DFT results

Vanadium replacing In in ZnInGaO₄ [R3m] (ordered cell, defect charge +1, 1 unpaired spin) was studied in r2SCAN, where its 5th to 6th shortest V–O interatomic distance equals 2.05 angstrom and its V–O stretching force constant for the 5th to 6th nearest O atoms equals 1.5 eV/Å².
Within r2SCAN+rVV10, the etch step *AsH + HF(g) → F (on 1 In) + *AsH-H (HF splitting its H-F bond; once the site has reacted with 1 HF) on bare In₀.₅Ga₀.₅As(110) slab (periodic slab with a lateral area of 1.46 nm²) (remark: the alloy is an ordered stand-in; the saddle covers only a later part of the step) is found to have a difference in outward supercell dipole between the transition state and the starting surface (TS minus surface) of 0.00 e Å.
Within LAK on r2SCAN geometries, an In atom (with a share of the trapped electrons; neighbours O at 2.18, 2.18 and 2.24 Å; nearest metal Zn at 2.56 Å; 1.91 Å from the defect) at an O vacancy holding one H (charge -1; as H on metal; the missing O was bonded to 2 In and 2 Zn; nearest metals Zn at 1.9 Å, In at 1.9 Å, Zn at 2.4 Å, In at 2.6 Å and Zn at 3.0 Å) in a-InZnO (In:Zn = 1:2) (remark: such values missed their lab check, which had only other elements; a learned potential made the glass; it may ionize in a larger cell; metals trap two of the electrons, and in HSE06 such forms are almost never as stable as charge +1) is found to have a ¹¹⁵In C_Q of 418 MHz and an asymmetry parameter η of the electric field gradient tensor of 0.55.
CCHN(ads) on CoSi₂(110) with Co/Si termination was studied in rev-vdW-DF2, where its minimum bond length from adsorbed-species carbon to surface silicon equals 1.84 angstrom, its minimum bond length from adsorbed-species carbon to surface cobalt equals 1.89 angstrom, its minimum bond length from adsorbed-species nitrogen to surface silicon equals 1.81 angstrom, its internal C-C bond length of the adsorbate equals 1.38 angstrom, its carbon–hydrogen bond length in the adsorbate equals 1.10 angstrom and its carbon–nitrogen bond length in the adsorbate equals 1.38 angstrom.
Within r2SCAN, Ti at an interstitial site in cubic La₂O₃ (remark: may be far off, from a poor partition) is found to have a QTAIM charge of the Ti atom with the defect in the +4 charge state of 2.13 e, a QTAIM charge of the Ti atom with the defect in the +3 charge state of 1.88 e, a QTAIM charge of the Ti atom with the defect in the +2 charge state of 1.59 e, a QTAIM charge of the Ti atom with the defect in the +1 charge state of 1.17 e and a QTAIM charge of the Ti atom with the defect in the 0 charge state of 1.18 e.
Cr replacing Zr in baddeleyite (ZrO₂) (charge +2, atom: Zr with 7 O at 1.98 to 2.86 Å, 4.2 Å from the defect) was studied in PBEsol ΔSCF on r2SCAN geometries (remark: such values missed their lab check, which had only other elements; metastable, as the same atoms form a lower defect; the ground state's spin is unsure), where its Zr 3d binding energy shift with respect to the pristine bulk equals 0.27 eV.
the reaction Hf(MeCp)(NH)* + H* → Hf(NH)* + MeCpH* on Hf/N-terminated HfN(100) (MeCpH: 1-methylcyclopentadiene) was studied in harmonic transition-state theory on optB88-vdW//rev-vdW-DF2 (remark: the same calculation in rev-vdW-DF2 missed its lab check on barriers; the saddle is only one stage's, and another may be higher; a lower path, on which other bonds change too, may exist; DFT didn't follow the whole path), where its common logarithm of the rate constant of the forward reaction in s⁻¹ per site, at 200 °C and unit coverages equals -12.0, its common logarithm of the rate constant of the forward reaction in s⁻¹ per site, at 300 °C and unit coverages equals -7.9, its common logarithm of the rate constant of the forward reaction in s⁻¹ per site, at 400 °C and unit coverages equals -4.9 and its log₁₀(k_−1/s⁻¹), reverse step, per site with θ = 1 for each reacting adsorbate, T = 300 °C equals 7.7.
A surface F atom (bonded to Hf, and to Mo of the adsorbate; 2.0 Å below the adsorbate-free surface's top heavy atom) beside intact adsorbed MoO2Cl2 on amorphous HfO2 with 6.7 F per nm² (coverage 0.84 per nm²) was studied in r2SCAN on r2SCAN+rVV10 geometries (remark: one small patch, and a learned potential made the glass; the surface is metastable, as it has a lower form; at best metastable, as a reacted form is lower), where its F Bader charge (ground state) equals -0.75 e and its q_Bader(F) with the core hole (hole charge included) equals -0.03 e.
Within RPBE//rev-vdW-DF2, the surface reaction SiH₄* → SiH₃* + H* on silicon-terminated NiSi₂(111) precovered with 1.7 PF₃/nm² (simulation cell of 1.15 nm² in the surface plane) (remark: an adsorbed state may be short-lived) is found to have an Ea,rev (from separately adsorbed products) of 1.58 eV.
Within DD-RSH-CAM, Au at an interstitial site in hafnon (HfSiO₄) (remark: this charge state isn't settled) is found to have a shortest Au–Si bond length, q = -2 of 2.26 angstrom, a shortest Au–Si bond length, q = -3 of 2.36 angstrom, a shortest Au–Si bond length, q = -4 of 2.36 angstrom and a shortest Au–Si bond length, q = -5 of 2.36 angstrom.
a Ga dangling bond (backed by three N) near the interface of SiO2 on the polar faces of Al0.25Ga0.75N (0.6 Å into the Al0.25Ga0.75N from interface 1, the metal face, (0001), of Al0.25Ga0.75N against SiO2, total charge 0, reaction: among the atoms of Ga• + HF, a step that breaks F-H and forms Al-F and O-H) was studied in HISS (remark: one path at one site in one model; a more direct path may be much lower; an end point may not be fully relaxed; more than one step, with one saddle converged; no saddle lies above both ends; not checked against measurements), where its ETS − E(DB⁰) − E(HF, gas) equals -0.49 eV.
The Hf-Mg pair (Hf(Ga)–Mg(Ga)) in monoclinic Ga₂O₃ (lowest-energy structure taken separately for each charge) was studied in HSE06 (remark: the supercell may bias an open shell's anisotropy; not checked against measurements), where its shift of the defect formation energy on -1.5% hydrostatic volume change, q = +1, Fermi level pinned at the valence band maximum equals 200 meV, its shift of the defect formation energy on +1.5% hydrostatic volume change, q = +1, Fermi level pinned at the valence band maximum equals -199 meV, its formation energy at -2% (001) biaxial strain relative to the unstrained crystal, charge state +1, Fermi level at the valence band maximum equals 353 meV, its formation energy at +2% (001) biaxial strain relative to the unstrained crystal, charge state +1, Fermi level at the valence band maximum equals -267 meV, its change in defect formation energy at -1% strain under uniaxial stress along [100], charge state +1, Fermi level at the VBM equals 40 meV and its change in defect formation energy at +1% strain under uniaxial stress along [100], charge state +1, Fermi level at the VBM equals -36 meV.